First-principles data

Q: What does HISS give for an interface-adjacent O vacancy for o-Hf0.5Zr0.5O2(100) on a-SiO2 (1.8 Å into the amorphous SiO2 from interface 1, total charge 0, reaction: Si-Si + H2 → Si-H + H-Si) (remark: one path at one site in one model; may include a change elsewhere in the stack; not checked against measurements)?
A: The IS energy referenced to the separated reactants, neutral site and gas-phase H2 is 0.18 eV and the apparent reaction barrier measured from the isolated neutral site and gaseous H2 is 2.68 eV.

Task: estimate the HISS result for an O vacancy near the interface of nitrided SiO2 on Si(001) (5.0 Å into the amorphous SiO2 from interface 1, total charge 0, reaction: Si-Si + H2 → Si-H + H-Si) (remark: one path at one site in one model; not checked against measurements).
Answer: IS energy referenced to the separated reactants, neutral site and gas-phase H2 0.00 eV, apparent reaction barrier measured from the isolated neutral site and gaseous H2 2.51 eV and final-state energy relative to the isolated neutral site and gas-phase H2 -0.01 eV

Q: What does r2SCAN+rVV10 give for an O vacancy near the interface of the (001) face of monoclinic HfO2 on amorphous SiO2 (2.5 Å into the monoclinic HfO2 from interface 1, total charge 0, reaction: among the atoms of the O vacancy + H2, a step that breaks Hf-H and forms Hf-H and Hf-H) (remark: one path at one site in one model; the start was held apart, and is no minimum; not checked against measurements)?
A: The IS energy referenced to the separated reactants, neutral site and gas-phase H2 is 0.10 eV.

Task: estimate the HSE result for an O vacancy near the interface of amorphous Al2O3 on amorphous In3GaZn2O8 (1.7 Å into the amorphous In3GaZn2O8 from interface 2, total charge 0, reaction: the O vacancy + H2 → 2 H on its cations) (remark: one path at one site in one model; an end point may not be fully relaxed; not checked against measurements).
Answer: IS energy referenced to the separated reactants, neutral site and gas-phase H2 0.61 eV, apparent reaction barrier measured from the isolated neutral site and gaseous H2 1.70 eV and final-state energy relative to the isolated neutral site and gas-phase H2 0.57 eV

Task: estimate the r2SCAN+rVV10 result for a regular Al-O bond near the interface of amorphous Al2O3 on amorphous InGaZnO4 (0.1 Å into the amorphous InGaZnO4 from interface 1, total charge 0, reaction: Al-O + H2 → Al-H + H-O) (remark: one path at one site in one model; the bonds that change differ from those named; not checked against measurements).
Answer: IS energy referenced to the separated reactants, neutral site and gas-phase H2 0.36 eV and final-state energy relative to the isolated neutral site and gas-phase H2 2.03 eV

Task: estimate the r2SCAN+rVV10 result for regular Al-O bonding site near the all-amorphous interface of Al2O3 on InGaZn4O7 (2.9 Å into the amorphous Al2O3 from interface 1, total charge 0, reaction: Al-O + H2 → Al-H + H-O) (remark: one path at one site in one model; the reactants have a lower arrangement; not checked against measurements).
Answer: IS energy referenced to the separated reactants, neutral site and gas-phase H2 1.07 eV

Q: What does RPBE give for regular Hf-O bonding site near the all-amorphous interface of HfO2 on In3GaZn2O8 (1.7 Å into the amorphous HfO2 from interface 2, total charge 0, reaction: Hf-O + H2 → Hf-H + H-O) (remark: one path at one site in one model; not checked against measurements)?
A: The IS energy referenced to the separated reactants, neutral site and gas-phase H2 is 1.41 eV, the apparent reaction barrier measured from the isolated neutral site and gaseous H2 is 2.44 eV and the final-state energy relative to the isolated neutral site and gas-phase H2 is 1.98 eV.

Task: estimate the r²SCAN result for an O vacancy near the interface of amorphous HfO2 on amorphous InGaZnO4 (6.7 Å into the amorphous InGaZnO4 from interface 2, total charge 0, reaction: the O vacancy + H2 → 2 H on its cations) (remark: one path at one site in one model; may include a change elsewhere in the stack; the reactants have a lower arrangement; not checked against measurements).
Answer: IS energy referenced to the separated reactants, neutral site and gas-phase H2 0.70 eV

Q: What does HSE give for regular In-O bonding site near the all-amorphous interface of HfO2 on In2O3 (1.1 Å into the amorphous In2O3 from interface 2, total charge 0, reaction: In-O + H2 → In-H + H-O) (remark: one path at one site in one model; an end point may not be fully relaxed; not checked against measurements)?
A: The IS energy referenced to the separated reactants, neutral site and gas-phase H2 is 0.85 eV, the apparent reaction barrier measured from the isolated neutral site and gaseous H2 is 1.08 eV and the final-state energy relative to the isolated neutral site and gas-phase H2 is 0.36 eV.

Q: What does r²SCAN give for a regular Al-O bond near the interface of a-Al2O3 deposited on bixbyite In2O3(001) (2.0 Å into the amorphous Al2O3 from interface 2, total charge 0, reaction: Al-O + H2 → Al-H + H-O) (remark: one path at one site in one model; may include a change elsewhere in the stack; an end point may not be fully relaxed; the path dips below its start; not checked against measurements)?
A: The IS energy referenced to the separated reactants, neutral site and gas-phase H2 is 2.12 eV.

Task: estimate the RPBE result for regular Ga-O bonding site near the all-amorphous interface of HfO2 on InGa3Zn2O8 (2.2 Å into the amorphous InGa3Zn2O8 from interface 1, total charge 0, reaction: Ga-O + H2 → Ga-H + H-O) (remark: one path at one site in one model; the bonds that change differ from those named; not checked against measurements).
Answer: IS energy referenced to the separated reactants, neutral site and gas-phase H2 0.86 eV, apparent reaction barrier measured from the isolated neutral site and gaseous H2 2.27 eV and final-state energy relative to the isolated neutral site and gas-phase H2 0.95 eV

Q: What does HSE give for regular Zn-O bonding site near the all-amorphous interface of Al2O3 on InGa3Zn2O8 (1.6 Å into the amorphous InGa3Zn2O8 from interface 1, total charge 0, reaction: Zn-O + H2 → Zn-H + H-O) (remark: one path at one site in one model; not checked against measurements)?
A: The IS energy referenced to the separated reactants, neutral site and gas-phase H2 is 0.93 eV, the apparent reaction barrier measured from the isolated neutral site and gaseous H2 is 1.40 eV and the final-state energy relative to the isolated neutral site and gas-phase H2 is 1.10 eV.